CsTiSSe (Pmm2); LDA; crystallographic density Dx 3.883 g cm⁻³; average distance from each atom to its closest neighbor 2.573 Å; lattice parameter a 3.919 Å; b-axis length 4.078 Å; lattice parameter c 7.810 Å; mean distance d_avg of the 4 nearest atoms from the Cs site 3.310 Å